cubic elemental tantalum [Im3̄m], randomly located oxygen interstitial defects (O_i), 6.0 per 100 lattice sites by r²SCAN on PBEsol geometries => approximate Ta share of the projected DOS at the Fermi level 100 %, approximate O share of the projected DOS at the Fermi level 0.0 %
CH₃CH₂CH₂CH/Ir(111) adsorption system by rev-vdW-DF2 => shortest adsorbate-to-substrate C–Ir bond distance 2.09 Å, shortest adsorbate-to-substrate H–Ir bond distance 1.98 Å, maximum C–C bond distance in the adsorbate 1.53 Å, C–H bond distance in the adsorbate 1.15 Å
isolated system of one neutral rubidium atom and one neutral mercury atom, lowest electronic state found by scalar-relativistic r²SCAN => HOMO eigenvalue at an interatomic distance of 0.8 Å -2.78 eV, HOMO eigenvalue at an interatomic distance of 0.9 Å -2.60 eV, HOMO eigenvalue at an interatomic distance of 1 Å -2.57 eV, HOMO eigenvalue at an interatomic distance of 1.1 Å -2.60 eV, HOMO eigenvalue at an interatomic distance of 1.2 Å -2.61 eV, HOMO eigenvalue at an interatomic distance of 1.3 Å -2.58 eV
NbBr₂* → NbBr* + Br* on the Si-terminated NbSi₂(101̄2) surface by harmonic transition-state theory on RPBE//rev-vdW-DF2 => log10(k_rev/s⁻¹) at 300 °C, per site at unit coverages 7.8
zinc blende Al0.67Sc0.33N with Ge on 18.8% of the cation sites and compensating vacancies on 6.25% of the cation sites, stress-free, one quasi-random Al20Sc16Ge9N48 cell by DFT-LDA (remark: not checked against measurements) => total energy relative to the wurtzite structure 100.3 meV per formula unit
a free-standing (100) film of 6 cation layers cut from polar orthorhombic (Pca21) Hf0.5Zr0.5O2, polar axis c, Hf and Zr in alternate planes, with 1 × (O replaced by NH) on each face per 26 Å² cell by PBEsol on r²SCAN+rVV10 geometries (remark: not checked against measurements; sensitive to the arrangement of H) => vacuum level of the positively polarized surface relative to the negatively polarized surface -0.20 eV
WF₄* → WF₃* + F* on W(110) by harmonic transition-state theory on rev-vdW-DF2 (remark: this method missed its lab check on barriers) => log10 of the rate constant of the forward reaction in s⁻¹ at 200 °C 5.8, log10 of the rate constant of the forward reaction in s⁻¹ at 300 °C 7.1, log10 of the rate constant of the forward reaction in s⁻¹ at 400 °C 7.9, log10(k_rev/s⁻¹) at 300 °C, per site at unit coverages 4.7, log10 of the reaction probability per incident gas molecule at 300 °C 0.0
gas-phase reaction HfCp2Cl2 + C6H5OH → Hf(OC6H5)CpCl2 + CpH, second reactant: a molecular model of a phenolic hydroxyl; surface modeled: an oxidised carbon mask, or a resist by PW6B95-D3(BJ)//ωB97X-D3(BJ) (remark: not checked against measurements; part of the path wasn't followed, so the barrier may be higher) => ΔH‡(298 K) relative to separated reactants on the singlet surface 74.6 kJ mol⁻¹
Cr3Si-type Mo₃Al, averaged over orientations, single crystal with fully diffuse surfaces by RPBE + a Boltzmann size-effect model (remark: not checked against measurements; its bulk resistivity comes from a calculation that missed its lab check) => resistivity of a 5 nm wide square wire at 295 K 51.3 micro-ohm cm, resistivity of a 10 nm wide square wire at 295 K 36.7 micro-ohm cm, resistivity of a 20 nm wide square wire at 295 K 29.5 micro-ohm cm, resistivity of a 50 nm wide square wire at 295 K 25.5 micro-ohm cm
gas-phase dissociative electron attachment e⁻ + 1,3,5-C6H3F3 → C6H2F3⁻ (SMILES Fc1[c]c(F)cc(F)c1) + H, parent molecule: 1,3,5-trifluorobenzene by CCSD(T)//ωB97X-D3(BJ) (remark: not checked against measurements) => thermodynamic energy threshold E_thr at 0 K 2.43 eV
α-TiAu, r2SCAN structure by HSE06 + Boltzmann transport with a constant relaxation time (remark: the same calculation in r2SCAN missed its lab check on Hall coefficients for a constant mean free path; so anisotropic that a polycrystal's value can lie far from the mean) => ordinary RH (B ∥ a, B → 0, 295 K) 0.357 ×10⁻¹⁰ m³/C, low-field ordinary RH (295 K, H ∥ c) 1.64 ×10⁻¹⁰ m³/C, direction-averaged ordinary low-field Hall coefficient RH at 295 K (negative for electrons) 0.785 ×10⁻¹⁰ m³/C
amorphous SiO₂ surface bearing 4.1 OH groups per nm², reaction OH* + APTES → C9H22NO3Si* + H2O (APTES = (3-aminopropyl)triethoxysilane), 1.45 nm² cell by ωB97M-V//r²SCAN+rVV10 (remark: not checked against measurements; one patch of a glass that a learned potential made; the slab has a lower form) => ΔEr for forming the adsorbed products from the non-interacting reactants -1.20 eV, reaction energy between isolated reactants and isolated products -0.37 eV, ΔE_des (gaseous product) 0.84 eV
amorphous phase of In-Ga-Zn-O with 2:3:1 cation stoichiometry, O atom (of a hydroxyl; neighbours Zn at 1.96 Å (which has 4 O), In at 2.20 Å (4 O), In at 2.23 Å (6 O); H at 0.992 Å; 0.99 Å from the defect) at interstitial H (charge -1; as a hydroxyl; nearest metals Zn at 2.5 Å, Ga at 2.6 Å, In at 2.8 Å, In at 2.9 Å and In at 3.0 Å) by r²SCAN (remark: such values missed their lab check; a learned potential made the glass; metals trap two of the electrons, and in HSE06 such forms are almost never as stable as charge +1; includes a lasting rearrangement of the glass) => electric quadrupole coupling constant C_Q of the O-17 nucleus -4.71 MHz, ηQ 0.14
In/Nb co-doped tetragonal ZrO₂ (P42/nmc) with 6.25% In and 6.25% Nb on the cation sites, stress-free, one quasi-random Zr28In2Nb2O64 cell by r²SCAN (remark: not checked against measurements) => mean optical dielectric constant 5.09
amorphous phase of In-Ga-Zn-O with 2:1:3 cation stoichiometry, In atom (neighbours O at 2.13, 2.14, 2.21 and 2.23 Å; nearest metal Zn at 3.04 Å; 2.05 Å from the defect) with the most spin in its sphere at an O vacancy (charge +1; the missing O was bonded to 2 In and 2 Zn; nearest metals Zn at 2.0 Å, In at 2.0 Å, In at 2.4 Å, Zn at 2.8 Å and In at 3.4 Å) by LAK on r²SCAN geometries (remark: a learned potential made the glass; it may ionize in a larger cell; this form is never the stable one in HSE06) => s-projected atomic spin population (PAW sphere) 0.142 electrons, p-electron spin moment of the atom within its PAW sphere 0.070 electrons, spin-up minus spin-down d occupation in the atom's PAW sphere 0.001 electrons
rutile TiO2 with 1 Al for Ti and 1 interstitial H in 8 formula units, lowest arrangement found, (101) film clamped to the lattice of MoO2, space group P1, the ideal rutile cell's axes by DFT-LDA (remark: the same calculation in r2SCAN+rVV10 missed its lab check; for one orientation of the dopants; the cell is polar, so this may be a frozen ferroelectric's response; r2SCAN+rVV10 missed a lab check of how strain shifts anatase's soft mode; undoped rutile TiO2 comes out much too soft) => soft-mode frequency along the a axis 70 cm^-1, soft-mode frequency (E ∥ b) 169 cm^-1, soft phonon frequency for polarization along c 70 cm^-1, relative weight of the soft mode in the phonon part of the permittivity (E ∥ a) 0.15, fractional soft-mode contribution to ε_ion along b 0.35, soft-mode fraction of the ionic dielectric constant along c 0.11
rutile TiO₂ with 1 Ti replaced by Zr in a supercell of 8 formula units, (110) film at -2% biaxial strain, space group Imm2, the ideal rutile cell's axes a ≤ b by GGA-PBEsol (remark: not checked against measurements; for one orientation of the dopants; undoped rutile TiO2 comes out much too soft; includes local shifts around the defects) => average polar displacement of Ti along a 0.021 Å, mean polar off-centring of titanium along the b axis 0.021 Å, average polar shift of Ti in the c direction 0.000 Å, polarization P from ionic displacements and formal charges 0.9 μC/cm2
bimolecular gas-phase exchange SiCl₄ + AlH(CH₃)₂ → SiHCl₃ + Al(CH₃)₂Cl by transition-state theory with Eckart tunneling on PBE0-D3(BJ)//ωB97X-D3(BJ) (remark: not checked against measurements; overstated, as the saddle lies below the reactants) => log10 k at 100 °C (high-pressure limit, k in cm³ molecule⁻¹ s⁻¹) -13.9, log10 k at 200 °C (high-pressure limit, k in cm³ molecule⁻¹ s⁻¹) -14.1, log10 k at 300 °C (high-pressure limit, k in cm³ molecule⁻¹ s⁻¹) -14.2, log10 k at 400 °C (high-pressure limit, k in cm³ molecule⁻¹ s⁻¹) -14.2
K solute at the Σ5(310)[001] STGB in fcc Au, one solute atom per 0.54 nm² by r²SCAN (remark: not checked against measurements) => energy change on moving the solute from a substitutional site in bulk Au to its most stable site on either fracture surface -2.70 eV
Al adatom on free-standing O-doped 1H-MoSe₂ monolayer (one upper-face Se replaced by O), where it lands from above, in a periodic sheet of 81 atoms by r²SCAN+rVV10 => highest occupied level relative to vacuum on the atom side -4.16 eV, lowest unoccupied level relative to vacuum on the atom side -4.04 eV
oxygen-vacancy–hydrogen complex near the interface of an amorphous Al₂O₃ film on amorphous InGa₃Zn₂O₈, 1.1 Å into the amorphous InGa3Zn2O8 from interface 1 by HSE (remark: one site in one model; a lower structure may be missing; the passivant doesn't stay bonded at the defect; includes a wider rearrangement of the stack; an unsure charge correction; not checked against measurements) => ΔE_pass relative to H₂ molecules, EF at mid-gap of a-InGa₃Zn₂O₈ (negative = exothermic) -2.19 eV
amorphous phase of In-Ga-Zn-O with 1:1:2 cation stoichiometry, O atom (bonded to 1 In, 1 Ga and 2 Zn; 2.39 Å from the defect) at an O vacancy holding one H (charge -1; as H on metal; the missing O was bonded to 1 In, 1 Ga and 2 Zn; nearest metals In at 1.7 Å, In at 2.1 Å, Zn at 2.2 Å, Ga at 2.7 Å and Zn at 3.2 Å) by LAK on r²SCAN geometries (remark: such values missed their lab check; a learned potential made the glass; metals trap two of the electrons, and in HSE06 such forms are almost never as stable as charge +1; includes a lasting rearrangement of the glass) => electric quadrupole coupling constant C_Q of the O-17 nucleus 3.05 MHz
reaction Ru(CH2CHCHCH)(PhEt)* → Ru(PhEt)* + CH2CHCHCH* on Ru(0001), PhEt: ethylbenzene by harmonic transition-state theory on optB88-vdW//rev-vdW-DF2 (remark: the same calculation in rev-vdW-DF2 missed its lab check on barriers) => log10 of the rate constant of the forward reaction in s⁻¹ at 200 °C 11.3, log10 of the rate constant of the forward reaction in s⁻¹ at 300 °C 11.6, log10 of the rate constant of the forward reaction in s⁻¹ at 400 °C 11.8, log10(k_rev/s⁻¹) at 300 °C, per site at unit coverages 8.5
bare cubic TaN(100), distorted, reaction H2 → H* + H* (on the surface's metal atoms), 1.54 nm² cell, gas at 10 Pa by transition-state theory on rev-vdW-DF2//r²SCAN+rVV10 (remark: r2SCAN+rVV10 missed its lab check on barriers; a structure isn't fully relaxed; assumes that the H is carried off; its electronic state is in doubt; the ideal slab's distortion is peculiar to this cell) => log10 of net reaction events per site per second at 150 °C, disregarding competing reactions -0.6, log10 of net reaction events per site per second at 250 °C, disregarding competing reactions 0.1, log10 of net reaction events per site per second at 350 °C, disregarding competing reactions 0.5, log10 of net reaction events per site per second at 450 °C, disregarding competing reactions 0.8